{"compound": "a-InGaZnO (In:Ga:Zn = 3:1:1)", "system": "O atom (bonded to 1 In and 2 Zn; 3.55 Å from the defect) at interstitial H (charge -1; as a hydroxyl; nearest metals Zn at 2.4 Å, Zn at 2.7 Å, In at 2.7 Å, In at 2.9 Å and In at 2.9 Å)", "method": "HSE06 on r²SCAN geometries", "remark": "such values missed their lab check; a learned potential made the glass; metals trap two of the electrons, and in HSE06 such forms are almost never as stable as charge +1; includes a lasting rearrangement of the glass", "quadrupole coupling C_Q of ¹⁷O [MHz]": 4.73}
{"compound": "the gas-phase reaction Si(CH3)2(N(CH3)2)2 + Si(NH2)(OSiH3)3 → Si(CH3)2(NH2)(N(CH3)2) + Si(OSiH3)3(N(CH3)2)", "system": "second reactant: a molecular model of an amino group on oxide; surface modeled: silicon oxynitride", "method": "ωB97M-V//ωB97X-D3(BJ)", "Eckart tunneling factor at the highest transition state (100 °C)": 1, "Eckart tunneling factor at the highest transition state (200 °C)": 1, "Eckart tunneling factor at the highest transition state (300 °C)": 1, "Eckart tunneling factor at the highest transition state (400 °C)": 1}
{"compound": "otherwise clean AlAs(110)", "system": "reaction Ga(C2H5)2* → GaC2H5* + H* + C2H4(g) (β-hydride elimination; the group's β H atom goes to a surface Al atom that is three or more bonds from its site) at two bonded surface atoms (Al-H and As-Ga(C2H5)2), 1.36 nm² cell", "method": "HSE06-D3(BJ)//r²SCAN+rVV10", "remark": "not checked against measurements", "activation barrier [eV]": 1.41, "reverse barrier (from the adsorbed products) [eV]": 0.57, "overall barrier (largest rise from any state to a later one, desorption included) [eV]": 1.50}
{"compound": "(110) silicon with HfO2 over an interlayer of SiO2", "system": "O atom (bonded to 1 Si at 1.59 Å and 1 Hf at 1.97 Å with an angle of 129°; 3.0 Å from the defect's centre; 0.3 Å into the amorphous SiO2 from the SiO2/HfO2 interface nearest the channel's upper face) at an O vacancy (charge 0; 0.9 Å into the amorphous HfO2 from the SiO2/HfO2 interface nearest the channel's upper face) in a stack", "method": "HSE06 ΔSCF", "remark": "atoms' shifts narrowly missed their lab check; one small model of the interface", "core-level O 1s binding-energy shift (relative to the mean line inside the amorphous SiO2 on the channel's upper face without the defect) [eV]": -1.51}
{"compound": "Ru(Me-amd)2(CO)2 adsorbed on Ru(0001)", "system": "Me-amd: N,N'-dimethylacetamidinate", "method": "r²SCAN+rVV10//rev-vdW-DF2", "remark": "the same calculation in rev-vdW-DF2 missed its lab check", "adsorption energy (negative if bound) [eV]": -5.53, "formation energy (against Ru(s), CH4(g), NH3(g), H2O(g) and H2(g)) [eV]": 9.40}
{"compound": "amorphous oxide of In and Ga in the atomic ratio 1:1", "system": "In atom (bonded to 5 O; to 6 O without the defect; 1.98 Å from the defect) at an O vacancy (charge 0; the missing O was bonded to 3 In and 1 Ga; nearest metals In at 1.7 Å, In at 2.0 Å, In at 2.4 Å, Ga at 2.4 Å and Ga at 3.4 Å)", "method": "r2SCAN meta-GGA", "remark": "not checked against measurements; a learned potential made the glass; with the core hole its sign may differ", "initial-state In 1s binding-energy shift (relative to its element's mean in the defect-free film) [eV]": 0.20, "initial-state In 1s binding-energy shift (relative to the same atom without the defect) [eV]": 0.52}
{"compound": "clean (0001) surface of hexagonal La2O3", "system": "C atom (bonded to H and 2 C; one of 3 alike) of intact adsorbed pyridine, coverage 0.83 per nm²", "method": "r²SCAN on r²SCAN+rVV10 geometries", "remark": "a little less sure, as it converged slowly", "Bader charge of C (with the core hole, counting its charge) [e]": -1.27, "adsorbate's gain of Bader electrons with the core hole (which overstates the charge transfer)": 0.19}
{"compound": "gaseous SiCl3(NEtMe)", "system": "name: trichloro(ethylmethylamino)silane", "method": "binary-encounter-Bethe (BEB) theory on G0W0 levels//ωB97X-D3(BJ)", "remark": "not checked against measurements", "total electron-impact ionization cross section at 70 eV [Å²]": 23.7, "total electron-impact ionization cross section at 100 eV [Å²]": 22.8, "total electron-impact ionization cross section at 200 eV [Å²]": 17.8, "total electron-impact ionization cross section at 500 eV [Å²]": 10.3, "total electron-impact ionization cross section at 1000 eV [Å²]": 6.17}
{"compound": "pristine Cu(100)", "system": "N atom (bonded to 2 C and Si, and to Cu of the surface) of intact adsorbed SiMe3(NMe2), coverage 0.99 per nm²", "method": "r²SCAN ΔSCF on r²SCAN+rVV10 geometries", "remark": "its lab check passed, but had no case like this; the hole is probably overscreened in this small cell", "core-level N 1s binding energy (from the Fermi level, calibrated to one measured line) [eV]": 399.27}
{"compound": "Pca2₁ Hf0.25Zr0.75O2 with 6.25% Gd on cation sites, compensated by vacancies on 1.56% of O sites", "system": "stress-free, one quasi-random Zr23Hf7Gd2O63 cell, single domain, axis 1 the long one and 3 along the polarization as counted from fluorite", "method": "DFT (PBEsol)", "remark": "not checked against measurements", "piezoelectric constant d33 [pm/V]": -2.6, "piezoelectric constant d31 [pm/V]": -1.5, "piezoelectric constant d32 [pm/V]": -3.1, "piezoelectric constant d15 [pm/V]": -2.6, "piezoelectric constant d24 [pm/V]": 9.1, "piezoelectric constant d33,f of a clamped film (along c) [pm/V]": -4.11}
{"compound": "a single Au adatom on Ti(0001) under 1.5% of biaxial compression", "method": "transition-state theory on PBEsol", "remark": "not checked against measurements; the program warned about an electronic state", "rate per path of hopping in the easiest direction (25 °C) [s⁻¹]": 3.3e+10, "rate per path of hopping in the easiest direction (100 °C) [s⁻¹]": 7.1e+10}
{"compound": "reaction 3 AlH3(N(CH3)3)(g) + IrF6(g) → Ir(s) + 3 AlHF2(g) + 3 N(CH3)3(g) + 3 H2(g)", "method": "r²SCAN+rVV10//rev-vdW-DF2", "remark": "this method missed its lab check, putting depositions too far uphill", "electronic reaction energy [eV]": -12.32, "reaction free energy with each gas at 1 bar (200 °C) [eV]": -15.99, "reaction free energy with each gas at 1 bar (300 °C) [eV]": -16.69, "reaction free energy with each gas at 1 bar (400 °C) [eV]": -17.39}
{"compound": "β-Ga2O3", "space_group": "C2/m", "system": "Al on Ga's site next to Sn on Ga's site, charge +1, on the Ga site with 6 O at 1.94 to 2.07 Å, atom: O with 2 Ga at 1.90 to 2.07 Å, 1 Al at 2.05 Å and 1 Sn at 2.11 Å, 2.1 Å from the defect", "method": "PBEsol ΔSCF on r²SCAN geometries", "remark": "such values missed their lab check", "core-level O 1s binding-energy shift (relative to the same site in the perfect crystal) [eV]": 0.69, "core-level O 1s binding-energy shift (relative to the mean over O's sites in the perfect crystal) [eV]": 0.81}
{"compound": "W_5/IrO2(110) (clean surface)", "system": "lowest form found, unreacted with the surface", "method": "RPBE", "remark": "the same calculation in r2SCAN+rVV10 missed its lab check; rests on an intact structure that is metastable against reacting with the surface; a cluster reacted with the surface in this method; the thin slab distorts", "energy per atom relative to the bulk metal [eV]": 1.22, "binding energy per atom against free atoms (positive if bound) [eV]": 6.44, "energy to split into adsorbed clusters of 3 and 2 atoms [eV]": 0.77}
{"compound": "amorphous In-Ga-Zn oxide (In:Ga:Zn = 5:1:3)", "system": "O atom (bonded to 3 In and 1 Zn; 3.05 Å from the defect) at interstitial H (charge -1; as a hydroxyl; nearest metals Zn at 2.4 Å, Zn at 2.5 Å, In at 2.7 Å, In at 3.0 Å and Zn at 3.1 Å)", "method": "r2SCAN meta-GGA", "remark": "such values missed their lab check; a learned potential made the glass; it may ionize in a larger cell; metals trap two of the electrons, and in HSE06 such forms are almost never as stable as charge +1; the sign means little, as η is near 1", "quadrupole coupling C_Q of ¹⁷O [MHz]": 2.00, "field-gradient asymmetry η": 0.95}
{"compound": "Ge dangling bond (backed by three O) with P in place of the Ge near the interface of GeO2 on Ge(001)", "system": "3.6 Å into the amorphous GeO2 from interface 2", "method": "HSE06 hybrid DFT", "remark": "one site in one model", "net spin moment (charge state 0) [μB]": 0.00, "length of the P atom's shortest bond, to O (charge state 0) [Å]": 1.610, "intrinsic atomic orbital (IAO) charge of the P atom (charge state 0) [e]": 1.27}
{"compound": "gaseous ZnH(NEt2)", "system": "name: (diethylamido)hydridozinc", "method": "binary-encounter-Bethe (BEB) theory on G0W0 levels//ωB97X-D3(BJ)", "remark": "not checked against measurements", "total electron-impact ionization cross section at 50 eV [Å²]": 16.2, "total electron-impact ionization cross section at 70 eV [Å²]": 17.3, "total electron-impact ionization cross section at 100 eV [Å²]": 17.1, "total electron-impact ionization cross section at 200 eV [Å²]": 14.1, "total electron-impact ionization cross section at 500 eV [Å²]": 8.70, "total electron-impact ionization cross section at 1000 eV [Å²]": 5.43}
{"compound": "(10-10)-oriented AlN whose outermost Al atoms each carry one OH and whose outermost N atoms each carry one H", "system": "W atom (in F5W; bonded to 5 F, and to O of the surface) of the adsorbed product of the step O-H* + WF6 → O-WF5* + HF, coverage 1.08 per nm²", "method": "r²SCAN ΔSCF on r²SCAN+rVV10 geometries", "remark": "its lab check passed, but had no case like this; the surface is metastable, as it has a lower form; its calibration, in a metal, may not carry over; the product may have lower forms; less sure, as electrons probably drifted into a level that the hole pulls down; functionals disagree widely; less sure for a transition metal in a compound", "core-level W 4f7/2 binding energy (from the vacuum level of the adsorbate-free surface, calibrated to one measured line) [eV]": 42.71}
{"compound": "Al(C2H5)I* → Al(C2H5)* + I* on D0₂₃-ZrAl3(110), Al-terminated", "method": "optB88-vdW//rev-vdW-DF2", "remark": "the same calculation in rev-vdW-DF2 missed its lab check; no saddle was found on the path", "energy of the proposed path's top above the adsorbed reactant [eV]": 0.00}
{"compound": "amorphous Ta2O5 surface with OH at an areal density of 4.7 nm⁻²", "system": "C atom (bonded to 3 H and C) of intact adsorbed EtOH, coverage 0.79 per nm²", "method": "HSE06 ΔSCF on r²SCAN+rVV10 geometries", "remark": "not checked against measurements; one small patch, and a learned potential made the glass; the surface is metastable, as it has a lower form", "core-level C 1s binding-energy shift (relative to C bonded to 3 H and C in gaseous EtOH) [eV]": -0.77}
{"compound": "clean (001) surface of GaAs in the c(4×4)β structure", "system": "reaction NH2N(CH3)2(g) → NH2* + N(CH3)2* (dissociative adsorption) at the two atoms of one dimer (bare As and bare As), the dimer is the middle one of its block, 1.28 nm² cell", "method": "RPBE//r²SCAN+rVV10", "remark": "not checked against measurements", "adsorption energy before reaction (negative if bound) [eV]": 0.23}
{"compound": "*HCOOH → *HCOO + *H on PF3*-precovered Rh(111), 3.0 PF3* nm⁻²", "system": "1.01 nm² cell", "method": "rev-vdW-DF2", "remark": "this method missed its lab check on clean surfaces' barriers; the clean surface's value is doubtful", "energy of the transition state less that on the clean surface, both relative to the gas [eV]": -0.03}
{"compound": "a-SiO2 with 4.1 surface OH sites per nm²", "system": "band of the antisymmetric deformation of CH3 bonded to N (2 modes per cell) at the reacting site after the step O-H* + (O)2Hf(NEtMe)2* → (O)3Hf(NEtMe)* + HNEtMe (earlier: Hf(NEtMe)4 binds at O-H and loses NEtMe as HNEtMe, then the grafted group loses NEtMe as HNEtMe to another O-H), 1.5 nm² cell", "method": "DFT (PBEsol)", "remark": "not checked against measurements; one small patch, and a learned potential made the glass; the product may have lower forms", "infrared intensity (per cell, field normal to the surface) [km/mol]": 2.8}
{"compound": "Ti5Si3", "space_group": "P63/mcm", "system": "Ga on Ti's site, the lowest of the inequivalent sites, rich limits set by the pure elements or spontaneous vacancies, ignoring other compounds", "method": "PBEsol on r²SCAN geometries", "remark": "not checked against measurements", "solution energy (Ti-rich, Ga from bulk Ga) [eV]": 1.64, "solution energy (Si-rich, Ga from bulk Ga) [eV]": 0.29}